First-principles data

r2SCAN+rVV10 gives one triplet O2 molecule in hybrid organosilica glass (SiCOH) with CH2 substituted for one in four bridging oxygens (simulation cell Si32C16O48H32) (bottleneck in one amorphous cell, ringed by 8 Si, 2 C and 6 O atoms, centred 1.67 Å from the closest atom of the unperturbed matrix, shortest contact d(O–H) = 2.32 Å) (remark: not checked against measurements; the glass is a bond-switching model; the search can miss sites where the gas takes an electron or reacts) an activation energy for permeation, from the gas phase to the top of the easiest path through the glass of 0.37 eV, an E_a for diffusion (highest transition state on the easiest route through the glass vs. the most stable site) of 0.66 eV and a ΔZPE (permeation barrier) of 0.04 eV.
r2SCAN with half a core hole predicts that an O atom (neighbours Ga at 1.93 Å (which has 5 O), Zn at 1.94 Å (4 O), Zn at 2.13 Å (5 O), In at 2.16 Å (6 O)) in a-InGaZnO₄ (no defects, quench #6, broadening = 1 eV, energy calibrated to expt. ZnO peak) (remark: not checked against measurements; a learned potential made the glass) has an oxygen K-edge photoabsorption cross section at peak 1 of 4 of 1.20 Mb, a σ_abs at O K-edge peak 2 of 4 of 0.98 Mb, an oxygen K-edge X-ray absorption cross section at peak 3 of 4 of 0.78 Mb and an O K-edge NEXAFS peak height (absolute cross section, 4th of 4 peaks) of 0.73 Mb.
RPBE//rev-vdW-DF2 gives CHCH₂CCCH* → CH₂CCCH* + CH* on Rh(211) (remark: not checked against measurements) a ΔE_r (each adsorbed species calculated separately) of -0.48 eV.
r2SCAN+rVV10 predicts that a surface Ru atom (bonded to 9 Ru, and to S of the adsorbate; 1.2 Å below the adsorbate-free surface's top heavy atom) beside intact adsorbed HexSH on Ru(0001)-(2×2) with 0.25 ML of O in hcp sites (adsorbed at an areal density of 0.99/nm²) has a length of the shortest ruthenium–ruthenium bond of 2.60 Å, a Ru-Ru bond length (max) of 2.72 Å and a ruthenium–sulfur bond distance to the adsorbate of 2.40 Å.
r2SCAN (VASP) gives gallium replacing carbon at the intrinsic stacking fault on the (111) plane in C (carbon) (space group Fd3̄m) (net charge -1, measured from its energy on the bulk site) (remark: not checked against measurements) an E_site at d = 0.3 Å from the fault center (hexagonal layer) of -0.610 eV, an E_site at d = 1.8 Å from the fault center (hexagonal layer) of -0.280 eV, a segregation energy in a cubic-stacked layer 2.3 Å from the fault centre of -0.265 eV, a segregation energy in a cubic-stacked layer 3.9 Å from the fault centre of 0.076 eV and a segregation energy in a cubic-stacked layer 10.1 Å from the fault centre of 0.000 eV.
optB88-vdW//r2SCAN+rVV10 predicts that the reaction [C6H5S]* + HfCp(NMe2)3 → NMe2* + [C6H5S]Hf(C5H5)(NMe2)2 (HfCp(NMe2)3 = (cyclopentadienyl)tris(dimethylamido)hafnium) at a full inhibitor layer of benzenethiol (bound by PhSH + OH* → C6H5S* + H2O; 4.2 per nm²), less one molecule per cell, on OH-terminated amorphous HfO₂ (6.7 OH nm⁻²) (slab cell with a surface area of 1.19 nm²) (remark: not checked against measurements; one patch of a glass that a learned potential made) has a ΔE_rxn (separated reactants → adsorbed products) of -0.87 eV and a reaction energy from the separated reactants to the separated products of 0.00 eV.
BEEF-vdW on rescaled rev-vdW-DF2 geometries gives the chlorine atom adsorbed on the (111) surface of iridium (1.7 × 10¹⁴ Cl atoms/cm², lowest-energy position) (remark: the same calculation in rev-vdW-DF2 missed its lab check on pure metals) an adsorption energy (Cl taken from gaseous HCl minus ½ H2, negative if exothermic) of -0.68 eV.
ωB97M-V//ωB97X-D3(BJ) gives the gas-phase ion-pair formation e⁻ + In(C5Me5)Me → In(C5Me5)⁺ + CH3⁻ + e⁻ (remark: not checked against measurements) a thermochemical threshold at 0 K of 7.15 eV.
ωB97M-V//ωB97X-D3(BJ) gives gaseous RhCl4 (name: rhodium tetrachloride) (remark: not checked against measurements) an adiabatic ionization energy of 9.99 eV, an E(neutral) − E(anion) with both at the neutral equilibrium geometry of 4.26 eV, an adiabatic electron affinity E_ea of 4.90 eV and a negative-ion vertical detachment energy of 5.41 eV.
RPBE on rescaled r2SCAN geometries predicts that a free-standing 2.97 nm thick (111) film of CoSi2 (space group Fm-3m) (29 atomic layers, both faces Si-terminated and cut 1.53 Å above the next Si layer) has a density of states at the Fermi level of 0.391 states/(eV atom).
DFT-r2SCAN predicts that an In atom (bonded to 6 O; 3.61 Å from the defect) at interstitial H (charge -1; as H on metal; nearest metals In at 1.8 Å, In at 2.2 Å, In at 2.8 Å, In at 3.4 Å and In at 3.5 Å) in a-In₂O₃ (remark: such values missed their lab check, which had only other elements; a learned potential made the glass; usually not the lowest form at this charge; the sign means little, as η is near 1) has a ¹¹⁵In NQCC (C_Q) of -180 MHz and a quadrupolar asymmetry parameter η_Q of 0.90.
DFT-HSE06 predicts that a Ga atom (bonded to 4 O at 1.86 to 1.93 Å and 1 F at 1.91 Å; bonded to the added F; 0.8 Å into the amorphous InGaZnO4 from the interface) at an O vacancy with added F (charge +1; 2.3 Å into the amorphous InGaZnO4 from the interface) in a stack of amorphous Al2O3 on amorphous InGaZnO4 (remark: one small model of the interface) has an IAO partial charge on Ga in the ground state of 1.18 e.
DFT-PBEsol predicts that the 8-formula-unit CaTiO₃ perovskite supercell with 6 Hf substituted for Ti (a single unstressed quasi-random cell) (remark: not checked against measurements) has a total energy relative to the perovskite end members (0.25 CaTiO₃ + 0.75 CaHfO₃) of 49.5 meV per formula unit.
PBEsol ΔSCF on r2SCAN geometries predicts that a Zn dopant on a Hf site (Zn_Hf) in hafnon (hafnium orthosilicate) (charge -2, atom: Hf with 8 O at 2.02 to 2.31 Å, 3.5 Å from the defect) (remark: such values missed their lab check, which had only other elements; the frozen core may make Hf's shifts 10 to 20% too large) has a Hf 4f core-level binding energy shift from the defect-free crystal of -0.74 eV.
r2SCAN+rVV10 gives the band of the antisymmetric deformation of CH3 bonded to C (mixed with the antisymmetric deformation of CH3 bonded to O; 2 modes per cell) at the reacting site after the step O-H* + Si(nPr)(OMe)3 → O-Si(nPr)(OMe)2* + MeOH on α-cristobalite SiO2(101) with 4.9 single silanols per nm² (1.6 nm² cell) (remark: not checked against measurements; the product may have lower forms) an absolute IR intensity A per cell (E-field perpendicular to the surface) of 12 km/mol.
RPBE on rescaled r2SCAN geometries gives a free-standing 1.8 nm thick (110) film of TiN (space group Fm-3m) (12 atomic layers, 300 K, current along [1-10]) (remark: not checked against measurements; functionals differ widely on its moments) a ballistic-limit G/W (chemical potential shift Δμ = -0.2 eV) of 16.9 G₀/nm, a ballistic-limit G/W (chemical potential shift Δμ = -0.1 eV) of 17.1 G₀/nm, a ballistic-limit G/W (chemical potential shift Δμ = +0.1 eV) of 19.4 G₀/nm and a ballistic-limit G/W (chemical potential shift Δμ = +0.2 eV) of 19.8 G₀/nm.
r2SCAN+rVV10//rev-vdW-DF2 predicts that CH3NCH2 adsorbed on Si-terminated HfSi(210) (axes b < c < a) (remark: the same calculation in rev-vdW-DF2 missed its lab check) has an E_ad (negative = bound) of -1.79 eV and a ΔE_form with CH₄, NH₃ and H₂ gases as the energy reference of 1.70 eV.
HSE06 + one-dimensional multiphonon theory gives Os on Ga's site in wurtzite GaN (space group P63mc) (net spin 2 μB at charge +3 and 1 μB at charge +2) (remark: the repulsion is overstated; such values missed their lab check badly, and real capture can be far faster) a direct NMP hole capture cross section, 300 K, charge state +2 of 1e-20 cm², a direct NMP hole capture cross section, 150 K, charge state +2 of 6.2e-22 cm², a direct NMP hole capture cross section, 450 K, charge state +2 of 3.5e-20 cm², a C_p (300 K, direct multiphonon capture, defect charge q = +2 before capture) of 1e-13 cm³/s and an E_a of the hole-capture cross-section σ_p(T) around 300 K (initial charge state q = +2) of 0.09 eV.
optB88-vdW//r2SCAN+rVV10 predicts that MoCl5 adsorbed on a full inhibitor layer of acetylacetone (enol) (bound by Hacac + OH* → C5H7O2* + H2O; 2.0 per nm²), less one molecule per cell, on OH-terminated amorphous TiO₂ (4.1 OH nm⁻²) (slab cell with a surface area of 1.46 nm²) (remark: not checked against measurements; one patch of a glass that a learned potential made) has a molecular adsorption energy (negative if bound) of -1.25 eV.
DFT-r2SCAN gives layered hexagonal (held flat) Al0.75Sc0.25N with Mg on 4.17% of the cation sites and O on 4.17% of the anion sites (stress-free, one quasi-random Al34Sc12Mg2N46O2 cell) (remark: not checked against measurements) a cell parameter a of 3.402 Å and a c lattice parameter of 4.275 Å.
a collision-limit estimate on PBE0-D3(BJ) gives the gas-phase reaction TiCl3(hfac) → TiCl3 + hfac (hfac: hexafluoroacetylacetonato) (remark: not checked against measurements) an upper-limit estimate of log10(k_∞ / s⁻¹) at T = 200 °C of -18.3, an upper-limit estimate of log10(k_∞ / s⁻¹) at T = 300 °C of -11.4 and an upper-limit estimate of log10(k_∞ / s⁻¹) at T = 400 °C of -6.7.
r2SCAN+rVV10 predicts that W2/Mo(110) (lowest-energy isomer identified, without surface reaction) (remark: this method missed its lab check) has a binding energy per atom relative to isolated adatoms (positive = bound) of 0.25 eV, a binding energy of one atom to the rest of the adsorbed cluster, relative to an isolated adatom (positive if bound) of 0.50 eV, an E/atom above the bulk metal of 1.61 eV and a cohesive energy per atom of the adsorbed cluster, including its bonding to the surface, vs. free atoms (positive = bound) of 6.75 eV.
transition-state theory on RPBE//r2SCAN+rVV10 predicts that the etch step (*Si)SiCl3 + HCl(g) → *SiH + SiCl4(g) (HCl breaking the last Si-Si back bond; once the site has reacted with 2 HCl) on Si(111) with one H on each top Si atom (A = 1.15 nm² per surface cell) (remark: r2SCAN+rVV10 missed its lab check on barriers; a higher saddle may lie on the way; other bonds change too) has a log10 of the rate per empty site in s⁻¹ for gas-phase reactant at 1 Torr crossing the barrier at 25 °C of -32.1, a log10 of the rate per empty site in s⁻¹ for gas-phase reactant at 1 Torr crossing the barrier at 250 °C of -17.0 and a log10 of the rate per empty site in s⁻¹ for gas-phase reactant at 1 Torr crossing the barrier at 600 °C of -8.9.
transition-state theory on rev-vdW-DF2//r2SCAN+rVV10 predicts that trichloro(cyclopentadienyl)hafnium adsorbed on OH-terminated amorphous Ta₂O₅ (4.7 OH nm⁻²) (at a gas pressure of 10 Pa, in a 1.27 nm² simulation cell) (remark: not checked against measurements; includes a surface proton's move; one patch of a glass that a learned potential made; the slab has a lower form) has a log10 of the equilibrium fractional coverage of the molecular (non-dissociated) precursor state at 250 °C, ignoring its reactions of 0.0.
ωB97M-V//ωB97X-D3(BJ) predicts that formation of the H⁺ fragment ion from gaseous SiHFCl₂⁺ by neutral loss of SiFCl₂ (remark: not checked against measurements) has a dissociation energy (T = 0 K) of 5.95 eV.
PBEsol on r2SCAN geometries gives Ru interstitial in a-La₂Si₂O₇ (+1 charge state, Fermi level at the middle of the gap, averaged over supercells using the most stable site in each) (remark: not checked against measurements; a learned potential made the glass) a formation energy with μ_Ru = E(bulk Ru) of 3.32 eV and an E_sol (ref. free Ru atom) of -4.45 eV.
r2SCAN + Boltzmann transport with a constant relaxation time predicts that LaAuBi2 (space group P4/nmm) (r2SCAN structure) (remark: this method missed its lab check on Hall coefficients for a constant mean free path; without dispersion, so weakly bound layers or chains may lie too far apart; may not be converged; so anisotropic that a polycrystal's value can lie far from the mean) has a low-field Hall coefficient R_0 for H ∥ a at T = 295 K of -7.78 ×10⁻¹⁰ m³/C, an ordinary Hall coefficient R_0 in the low-field limit (T = 295 K, H ∥ c, negative for electrons) of -1.33 ×10⁻¹⁰ m³/C and an ordinary ⟨R_H⟩ (295 K, B → 0, orientation average) of -5.63 ×10⁻¹⁰ m³/C.
r2SCAN+rVV10//rev-vdW-DF2 gives CHCHCHCHC adsorbed on Al-terminated γ-TiAl(110) (remark: the same calculation in rev-vdW-DF2 missed its lab check; the slab's lower magnetic state isn't used) a reaction energy of formation from gaseous CH₄ and gaseous H₂ of 5.46 eV.
PBE0-D3(BJ)/SMD//B3LYP-D4 gives the aqueous cleavage of the B-N bond of B(OH)2-NHB(NH2)2 (a cluster model of boron nitride) by F⁻ (3 further explicit waters, etchant at 1 mol/L, associative path) (remark: this method missed its lab check) an Int3 adduct free energy vs. free reactants (25 °C) of 61.1 kJ/mol, a Gibbs free energy of the fourth transition state (B-N bond cleavage) relative to the separated reactants at 25 °C of 72.5 kJ/mol and a ΔG(separated reactants → product complex) at 25 °C of 10.4 kJ/mol.
optB88-vdW on rev-vdW-DF2 geometries predicts that an ordered monolayer of the phosphonic acid C8H19O3P (R-PO(OH)2 → RPO3H* + ½ H2, R = octyl) on clean Cu(100) (molecular coverage 4.51 nm⁻², 2 per periodic cell) (remark: not checked against measurements; noisy by about 0.05 eV) has a substrate work function before coating of 4.83 eV.
r2SCAN+rVV10 gives H2O adsorbed on bare monoclinic ZrO2(001) (coverage 0.93 per nm², intact) (remark: the surface is metastable, as it has a lower form; at best metastable, as a reacted form is lower in r2SCAN+rVV10) a shortest bond from adsorbate O to surface Zr of 2.35 Å, a shortest H···acceptor distance in an O-H···O hydrogen bond from the adsorbate of 1.74 Å and a largest change in O-H bond length on adsorption of 0.041 Å.
optB86b-vdW on r2SCAN geometries gives vacancy-mediated migration of Fe in TiSi₂ (titanium disilicide) (space group Fddd) (substituting for Ti, as a complex with a vacant Ti site, axes ordered a < b < c) (remark: not checked against measurements) a binding energy of the solute–vacancy pair (positive values mean binding) of 0.37 eV.